Computed values

Pa3UN7 in Cmcm, #63 / r2SCAN / electron effective mass m_e* along the c direction 7.2 mₑ / m_e*[100] 19 mₑ / m_e* along b 20 mₑ
Mn2HfF8 in C2/m / r2SCAN+U / m_e* at 18° from c 0.62 mₑ / m_e* along b 0.63 mₑ / m_e* at 18° from the (100) plane normal 0.64 mₑ
Mn3(BO3)2 in Pnnm, #58 / r2SCAN+U / m_e* along b 0.40 mₑ / electron effective mass m_e* along the c direction 0.53 mₑ / m_e*[100] 0.54 mₑ
Al2Te3 in Cc / r2SCAN+rVV10 / m_e* along b 0.44 mₑ / m_e* (⊥ ab) 0.45 mₑ / m_e*[100] 0.90 mₑ